Q: What does WC give for Cd substituting for Ga in GaBAs2 (space group P3m1) (1 in 9) (remark: doubtful: it includes the strain energy of another functional's geometry)?
A: The substitution energy is 0.98 eV.

Task: estimate the PET-MAD-S 1.6 (machine-learned potential) result for the point defect Sn_As (site 2 of 5) in Al3In4P2As5 (space group No. 1) (1/10 substitution).
Answer: substitution energy 1.94 eV